Simulation summary

[rev-vdW-DF2] reaction TiCpCl3(g) + 2 SiH3CH3(g) → TiSi2(s) + 7/5 CpH(g) + 14/5 H2(g) + 3 HCl(g) (remark: this method missed its lab check, putting depositions too far uphill): electronic reaction energy = 4.69 eV, reaction free energy with each gas at 1 bar (200 °C) = 2.04 eV, reaction free energy with each gas at 1 bar (300 °C) = 1.57 eV, reaction free energy with each gas at 1 bar (400 °C) = 1.10 eV
[rev-vdW-DF2] reaction NiCl2(g) → Ni(s) + Cl2(g) (remark: this method missed its lab check, putting depositions too far uphill): electronic reaction energy = 0.29 eV, reaction free energy with each gas at 1 bar (200 °C) = 0.48 eV, reaction free energy with each gas at 1 bar (300 °C) = 0.52 eV, reaction free energy with each gas at 1 bar (400 °C) = 0.56 eV